crystal	symmetry	system	functional	surface energy per unit area [J/m^2]	expt.
simple cubic germanium	Pm-3m, no. 221	(111) facet, 9.2 Å film	SevenNet-0 (machine-learned potential)	0.43	Ge (Fd-3m): surface energy = 1.06 J/m² ((111) face)